α-quartz SiO2 was studied in BKS (force field), where its total energy with respect to the rutile-type structure equals 50.71 meV per atom.